We ran DFT (r2SCAN) on paired Ge-on-In and In-on-Ge antisites in indium germanate (In2Ge2O7) (Fd-3m, no. 227) (charge: 0) and found that its formation energy of a close antisite pair is 3.37 eV.
We ran DFT (r2SCAN) on paired Al-on-Cd and Cd-on-Al antisites in CdAl4P4Se (R3m, no. 160) (charge: 0) and found that its formation energy of a close antisite pair is 0.14 eV.
We ran DFT (r2SCAN) on paired Ga-on-Ge and Ge-on-Ga antisites in MnGaGe (P4/nmm, no. 129) (charge: 0) and found that its formation energy of a close antisite pair is 0.19 eV.
We ran DFT (r2SCAN) on paired Ge-on-Si and Si-on-Ge antisites in ordered TiGe0.25Si0.75 (P21/m, no. 11) (charge: 0) and found that its formation energy of a close antisite pair is -0.03 eV.
When paired Eu-on-Hg and Hg-on-Eu antisites in EuHg3 (P63/mmc, no. 194) (charge: 0) is calculated with DFT (r2SCAN), the formation energy of a close antisite pair is 1.44 eV.
We ran r²SCAN+rVV10 on paired N-on-O and O-on-N antisites in C3H5NO2SZn (P212121, no. 19) (charge: 0) and found that its formation energy of a close antisite pair is 0.85 eV.
When Ag and Sn on each other's sites in Ag3SnP7 (P21/m) (charge: 0) is calculated with DFT (r2SCAN), the formation energy of a close antisite pair is 0.48 eV.
We ran DFT (r2SCAN) on paired Co-on-Mo and Mo-on-Co antisites in eta-carbide Mo6Co6C (charge: 0) and found that its formation energy of a close antisite pair is 1.84 eV.
When paired Ca-on-Ge and Ge-on-Ca antisites in Ca5Ge2N6 (C2/m, no. 12) (charge: 0) is calculated with DFT (r2SCAN), the formation energy of a close antisite pair is 3.65 eV.
We ran DFT (r2SCAN) on paired Bi-on-Zr and Zr-on-Bi antisites in Zr4MnBi2 (I4/mcm, no. 140) (charge: 0) and found that its formation energy of a close antisite pair is 2.70 eV.
When paired Ba-on-Nd and Nd-on-Ba antisites in BaNd2Mn2O7 (I4/mmm, no. 139) (charge: 0) is calculated with r²SCAN+U, the formation energy of a close antisite pair is 0.96 eV.
When Cr and V on each other's sites in CrV2S4 (C2/m) (charge: 0) is calculated with DFT (r2SCAN), the formation energy of a close antisite pair is 0.31 eV.
We ran r²SCAN+U on paired Fe-on-Sb and Sb-on-Fe antisites in Ba3FeSbO7 (I4mm, no. 107) (charge: 0) and found that its formation energy of a close antisite pair is -0.88 eV.
We ran DFT (r2SCAN) on paired S-on-Zn and Zn-on-S antisites in wurtzite zinc sulfide (charge: 0) (remark: ends as another defect, in which an exchanged atom lies far from the site that it was given) and found that its formation energy of a close antisite pair is 7.28 eV.
We ran DFT (r2SCAN) on paired Cu-on-Zn and Zn-on-Cu antisites in stannite copper zinc germanium sulfide (charge: 0) and found that its formation energy of a close antisite pair is 0.20 eV.
When paired Mg-on-Si and Si-on-Mg antisites in Mg2PtSi (P63/mmc, no. 194) (charge: 0) is calculated with DFT (r2SCAN), the formation energy of a close antisite pair is 1.29 eV.
When paired Mn-on-Ni and Ni-on-Mn antisites in L12 MnNi3 (charge: 0) is calculated with DFT (r2SCAN), the formation energy of a close antisite pair is 1.05 eV.
We ran DFT (r2SCAN) on Al and Fe on each other's sites in Fe4Al3 (I4/mmm) (charge: 0) and found that its formation energy of a close antisite pair is 0.26 eV.
When Cr and Hf on each other's sites in HfCrP (Pnma) (charge: 0) is calculated with DFT (r2SCAN), the formation energy of a close antisite pair is 2.55 eV.
We ran r²SCAN+U on paired Cr-on-Mn and Mn-on-Cr antisites in Ca2MnCrO6 (P-1, no. 2) (charge: 0) and found that its formation energy of a close antisite pair is -0.01 eV.
We ran DFT (r2SCAN) on paired Lu-on-Mn and Mn-on-Lu antisites in Lu2MnS4 (Fd-3m, no. 227) (charge: 0) and found that its formation energy of a close antisite pair is 1.05 eV.
When paired Cu-on-Pd and Pd-on-Cu antisites in PdCu4 (P42/m, no. 84) (charge: 0) is calculated with DFT (r2SCAN), the formation energy of a close antisite pair is -0.05 eV.
We ran DFT (r2SCAN) on In and Rh on each other's sites in CsCl-type RhIn (Pm-3m) (charge: 0) and found that its formation energy of a close antisite pair is 3.42 eV.
We ran DFT (r2SCAN) on Er and Li on each other's sites in LiErO2 (P21/c) (charge: 0) and found that its formation energy of a close antisite pair is 1.96 eV.
We ran DFT (r2SCAN) on paired Ba-on-Nb and Nb-on-Ba antisites in Ba5Nb4O15 (P-3m1, no. 164) (charge: 0) and found that its formation energy of a close antisite pair is 4.36 eV.
When paired Ag-on-In and In-on-Ag antisites in YAg2In (Fm-3m, no. 225) (charge: 0) is calculated with DFT (r2SCAN), the formation energy of a close antisite pair is 0.81 eV.
When Rh and Tm on each other's sites in TmRh3C (Pm-3m) (charge: 0) is calculated with DFT (r2SCAN) (remark: ends as another defect, in which an exchanged atom lies far from the site that it was given), the formation energy of a close antisite pair is 4.88 eV.
We ran DFT (r2SCAN) on paired Ge-on-Mn and Mn-on-Ge antisites in LaMn2Ge2 (I4/mmm, no. 139) (charge: 0) and found that its formation energy of a close antisite pair is 2.48 eV.
We ran r²SCAN+rVV10 on Se and Ta on each other's sites in Ta2Se (P4/nmm) (charge: 0) and found that its formation energy of a close antisite pair is 3.42 eV.
We ran r²SCAN+rVV10 on paired Ge-on-Te and Te-on-Ge antisites in HfGeTe (P4/nmm, no. 129) (charge: 0) and found that its formation energy of a close antisite pair is 2.84 eV.
When paired Mg-on-Ni and Ni-on-Mg antisites in Mg6NiO8 (Fm-3m, no. 225) (charge: 0) is calculated with r²SCAN+U, the formation energy of a close antisite pair is 2.58 eV.
When paired Bi-on-Y and Y-on-Bi antisites in Y2BiO2 (I4/mmm, no. 139) (charge: 0) is calculated with DFT (r2SCAN), the formation energy of a close antisite pair is 7.80 eV.